Computed values

Crystal; Space group; Case; measured; Functional; Remark; Result
Nb5Ga3; I4/mcm; (101) surface, 4.5 Å film; bulk Nb5Ga3 (tetragonal, I4/mcm): band gap 0 eV (a metal, no gap); r2SCAN+SOC; -; computed E_gap 0.00 eV
monoclinic MnCaCl₆; C2, monoclinic; 2D sheet, 2L; -; r²SCAN; -; electron affinity (EA) 6.47 eV
trigonal Cr₃Ti₃CN₅; P3m1, trigonal; N-site B (B_N) (site 1 of 5), 1 out of 20; -; GGA-PBEsol; "not the ground state; doubtful: the cell isn't fully relaxed"; substitution energy E_sub 2.56 eV
hexagonal SnPd₆Sb₂; P-62m, hexagonal; (10-10) face, 6.4 Å thick layer; -; r²SCAN; -; "average nearest-neighbor distance 2.665 Å; separation of the film's two opposite outermost atomic planes 4.432 Å; min. internuclear distance 2.626 Å"
Y3Rh2NiIn3; P-62m; -; -; LDA; -; DOS within ~0.2 eV of EF 0.631 states/eV per atom
monoclinic tantalum(V) oxide (Ta₂O₅); C2/m, monoclinic; -; "Ta2O5 (amorphous): Young's modulus 140 GPa (film); Ta2O5 (phase not stated): shear modulus 58 GPa (effective C44 of textured sputtered film, surface acoustic waves), Poisson's ratio 0.29 (film), longitudinal speed of sound 4.8 km/s (textured sputtered film, surface acoustic waves), transverse speed of sound 2.6 km/s (textured polycrystalline sputtered film)"; GGA-PBEsol; -; "harmonic mean of the directional hole effective masses 1.252 m0; VRH shear modulus G 24.42 GPa; E_Hill 65.30 GPa; ν_VRH 0.337; aggregate compressional wave velocity VP 4.122 km s⁻¹; aggregate shear-wave velocity VS 2.043 km s⁻¹"
V4CuNi3; Fmm2; -; -; r²SCAN; -; average distance d_avg from Cu to the 12 nearest atoms 2.551 Å
Sr2CoZnO2Se2; Cm; neutral Se vacancy (next to 3 Co), 32-atom cell, from the pure elements; -; GGA-PBEsol; doubtful: the cell, or its vacuum, may be too small for this result; ΔEf 2.80 eV